Computed values

Task: estimate the r2SCAN result for B at the Σ7 (0001) twist grain boundary in hcp Ru (one solute atom per 1.33 nm²) (remark: only its sign was checked against measurements).
Answer: change in ideal work of separation per segregant atom, Rice-Wang thermodynamic model, segregant at its most favourable site on either fracture surface (negative if embrittling) 0.18 eV and ΔW_sep (solute at its lowest-energy fracture-surface site) 0.02 J m⁻²

Task: estimate the r2SCAN with semicore states result for a Ga atom (bonded to 4 O at 1.83 to 1.86 Å) (the higher in coupling of 2 such) in reduced-density amorphous InGaZnO₄ (ρ = 4.75 g cm⁻³) (defect-free, quenched sample 8) (remark: such values missed their lab check; a learned potential made the glass).
Answer: ⁷¹Ga quadrupole coupling C_Q (eQV_zz/h) -7.5 MHz

Task: estimate the LAK on r2SCAN geometries result for a Ga atom (neighbours O at 1.78, 1.80 and 1.86 Å; nearest metal Zn at 3.01 Å; 1.8 Å from the defect) at an O vacancy (charge +1; the missing O was bonded to 2 Ga and 1 Zn; nearest metals Ga at 1.8 Å, Ga at 1.9 Å, Zn at 2.1 Å, Ga at 3.2 Å and In at 3.5 Å) in amorphous phase of In-Ga-Zn-O with 10:1:1 cation stoichiometry (remark: not checked against measurements; a learned potential made the glass; it may ionize in a larger cell; the isotropic part lacks core polarization; this form is never the stable one in HSE06).
Answer: ⁶⁹Ga isotropic HFC constant 601 MHz, smallest-magnitude principal component of the ⁶⁹Ga HFC tensor 560 MHz, intermediate-magnitude principal value of the ⁶⁹Ga hyperfine tensor 562 MHz and largest-magnitude principal value of the ⁶⁹Ga hyperfine tensor 681 MHz

Task: estimate the HSE06 + Boltzmann transport with a constant mean free path result for AuCdSr (space group Pnma, no. 62) (r2SCAN structure, axes b < a < c) (remark: the same calculation in r2SCAN missed its lab check).
Answer: single-band carrier concentration at 295 K from the absolute value of the mean RH 4.60 ×10²² cm⁻³ and ratio of Hall mobility to mean free path (in nm) at 295 K 0.735 cm²/(V s)

Q: What does r2SCAN+rVV10 give for HfO₂ + 6.25 at.% Al (cation basis), orthorhombic Pbca, antipolar, with 1.56% of O sites empty to balance the dopant charge (clamped to the polar phase's (111) plane at +3% biaxial strain, in its own lowest orientation, one quasi-random Hf30Al2O63 cell) (remark: not checked against measurements)?
A: The ΔE relative to the m-phase film is 46.8 meV per formula unit.

Task: estimate the PBEsol result for the band of the antisymmetric Mo-Cl stretch of Cl bonded to Mo (one mode per cell) at the reacting site after the step O-MoCl4* + H2O + H2O → O-MoCl3(OH)* + HCl + H2O (earlier: MoCl5 binds at O-H and loses Cl as HCl) on α-cristobalite SiO2(101) with 4.9 single silanols per nm² (1.6 nm² cell) (remark: such values missed their lab check in r2SCAN+rVV10; the product may have lower forms; less sure, as it couples to atoms that were held).
Answer: ω_harm 376 cm^-1

Q: What does RPBE give for AlN (space group P63mc) (wurtzite structure, in tension along [0001], other stresses relaxed) (remark: not checked against measurements)?
A: The nominal tensile strain at the stress maximum is 15 %.

Q: What does PBE0-D3(BJ) give for the gas-phase reaction BH2N(C(CH3)(NCH3))(CH3) → CH3NC(CH3)NCH2 + BH3?
A: The TS imaginary mode frequency (absolute value) is 365 cm^-1, the TS C···H distance (bond cleavage) is 1.83 Å, the TS B···N distance (bond cleavage) is 2.901 Å and the transition-state B–H distance for the bond being formed is 1.262 Å.

Q: What does r2SCAN give for an O atom (bonded to 2 Ga and 2 Zn; 3.11 Å from the defect) at interstitial H (charge -1; as a hydroxyl; nearest metals Zn at 2.4 Å, Ga at 2.6 Å, Ga at 2.7 Å, Zn at 3.0 Å and Ga at 3.0 Å) in amorphous In-Ga-Zn oxide (In:Ga:Zn = 1:1:2) (remark: such values missed their lab check; a learned potential made the glass; metals trap two of the electrons, and in HSE06 such forms are almost never as stable as charge +1)?
A: The C_Q (e²qQ/h) of ¹⁷O is 1.88 MHz and the quadrupolar asymmetry is 0.49.

Q: What does r2SCAN+rVV10 on rescaled r2SCAN geometries give for V_Zr⁰ in zirconium (space group P6₃/mmc, no. 194) (remark: not checked against measurements)?
A: The energy of formation is 2.39 eV.
When Zr (β (bcc), Im-3m) is measured, the vacancy formation energy is 1.75 eV.

Q: What does LC-ωPBE-D3(BJ)/SMD//B3LYP-D4 give for the reaction in which peracetic acid oxidizes the Si–Ge bond of the SiGe model cluster SiH(GeH₃)(SiH₃)–GeH₃ in water (3 further explicit waters, etchant at 1 mol/L, one-step oxidation) (remark: this method missed its lab check)?
A: The G(reactant complex) − G(separated reactants) at 25 °C is 19.6 kJ mol⁻¹, the Gibbs energy of the transition state relative to the separated reactants (Si-O forms, Ge-O forms, Si-Ge breaks, O-O breaks and H transfer, 25 °C) is 143.9 kJ/mol and the Gibbs free energy change from the separated reactants to the product complex at 25 °C is -386.9 kJ mol⁻¹.

Task: estimate the PBEsol on rescaled r2SCAN geometries result for a free-standing 0.82 nm diameter [110] nanowire of MoSi2 (space group I4/mmm) (18 atoms per repeat, as Mo6Si12, 300 K, current along the wire) (remark: not checked against measurements; functionals differ widely on its moments; its moments gain little, and may vanish with more k-points).
Answer: ballistic quantum conductance at ΔEF = -0.2 eV 3.04 G₀, ballistic quantum conductance at ΔEF = -0.1 eV 5.10 G₀, ballistic quantum conductance at ΔEF = +0.1 eV 4.54 G₀ and ballistic quantum conductance at ΔEF = +0.2 eV 3.19 G₀

Q: What does r2SCAN+rVV10 give for one In atom on free-standing monolayer 1T-PtSe2 with two Se vacancies, one in each face and as close as they can be (where it lands) (remark: this method missed its lab check)?
A: The absolute out-of-plane displacement from the sheet mid-plane is 2.31 Å.

Q: What does r2SCAN + T-matrix and Boltzmann transport give for Si on P's site in zinc-blende GaP (space group F-43m) (charge -1, no free-carrier scattering) (remark: this method missed its lab check on dopants that give free carriers; the defect's scattering is probably a little low)?
A: The defect concentration for a 10% reduction in lattice thermal conductivity at room temperature is 7e+19 cm^-3.

Q: What does RPBE ΔSCF on r2SCAN+rVV10 geometries give for an F atom (bonded to B; one of 2 alike) of intact adsorbed BF3 on Mo(110) surface with a 1/2 ML (2×1) oxygen overlayer in threefold sites (coverage 0.89 per nm²) (remark: not checked against measurements)?
A: The F 1s CLS vs. B-bonded F in gas-phase BF₃ (WF of the adsorbate-free surface added) is -3.98 eV.

Task: estimate the RPBE//rev-vdW-DF2 result for CH₂CHCHCO/Rh(211) (remark: the same calculation in rev-vdW-DF2 missed its lab check).
Answer: Ead (negative = bound) -1.63 eV and formation energy relative to CH₄(g), H₂O(g) and H₂(g) 5.09 eV

Q: What does B2GP-PLYP-D3(BJ)//ωB97X-D3(BJ) give for the gas-phase dissociation GeCpMe3 → GeCpMe2 + CH3 (remark: not checked against measurements)?
A: The D_0 is 3.37 eV.

Q: What does HSE06 on r2SCAN geometries give for an O atom (bonded to 3 In and 1 Zn; 3.17 Å from the defect) at an O vacancy holding one H (charge +1; as H on metal; the missing O was bonded to 1 In and 2 Ga; nearest metals Ga at 1.9 Å, Ga at 1.9 Å, In at 2.7 Å, Zn at 3.4 Å and In at 3.5 Å) in amorphous phase of In-Ga-Zn-O with 1:3:2 cation stoichiometry (remark: such values missed their lab check; a learned potential made the glass)?
A: The C_Q (e²qQ/h) of ¹⁷O is -3.07 MHz.

Task: estimate the CCSD(T)//PBE0-D3(BJ) result for the gas-phase reaction In(OH)3 → In(OH)2 + OH (remark: not checked against measurements).
Answer: BDE at 298 K 349.4 kJ mol⁻¹

Q: What does a collision-limit estimate on ωB97M-V//PBE0-D3(BJ) give for the gas-phase reaction [AlMe2Br]2 → 2 AlMe2Br (remark: not checked against measurements)?
A: The log10 of an upper bound on the high-pressure rate constant in s⁻¹ at 200 °C is 5.8, the log10 of an upper bound on the high-pressure rate constant in s⁻¹ at 300 °C is 8.1 and the log10 of an upper bound on the high-pressure rate constant in s⁻¹ at 400 °C is 9.7.

Task: estimate the r2SCAN+rVV10 result for monoclinic Hf₀.₅Zr₀.₅O₂ of space group P21/c doped with Ga (6.25% of cation sites) and Sc (6.25% of cation sites), compensated by vacancies on 3.12% of O sites (stress-free, one quasi-random Hf14Zr14Ga2Sc2O62 cell).
Answer: ⟨ε^S⟩, static relative permittivity 18.3, ε_min^S (static, smallest principal value) 15.6, middle eigenvalue of the static dielectric tensor at fixed strain 18.7 and maximum principal value of the clamped static dielectric tensor (constant strain) 20.6

Q: What does r2SCAN give for Siᵢ in zinc-blende aluminum phosphide (remark: the guest may have taken a host atom's site; this charge state isn't settled)?
A: The Bader charge of the Si atom in charge state +4 is 1.99 e.

Task: estimate the LAK + Boltzmann transport with a constant relaxation time result for 4H hexagonal silver (r2SCAN structure) (remark: the same calculation in r2SCAN missed its lab check on Hall coefficients for a constant mean free path).
Answer: ordinary RH at 295 K (H ∥ a, low-field limit, negative if electron-like) -1.00 ×10⁻¹⁰ m³/C, low-field ordinary Hall coeff. (295 K, B ∥ c, n-type negative) -0.833 ×10⁻¹⁰ m³/C and direction-averaged ordinary low-field Hall coefficient RH at 295 K (negative for electrons) -0.946 ×10⁻¹⁰ m³/C

Task: estimate the r2SCAN result for an O atom (bonded to 2 In and 1 Ga; to 2 In and 2 Ga without the defect; 2.41 Å from the defect) at an O vacancy holding one H (charge +1; as H on metal; the missing O was bonded to 1 In and 2 Ga; nearest metals Ga at 1.7 Å, Ga at 1.9 Å, In at 2.2 Å, Ga at 3.4 Å and In at 3.4 Å) in amorphous phase of In-Ga-Zn-O with 1:4:1 cation stoichiometry (remark: not checked against measurements; a learned potential made the glass; without the cell's charged background, about 0.2 eV higher per unit of positive charge; with the core hole its sign may differ).
Answer: ΔEB(O 1s, initial state) with respect to the pristine-film O average 0.15 eV and initial-state chemical shift of the O 1s XPS binding energy from the same atom's defect-free value 0.28 eV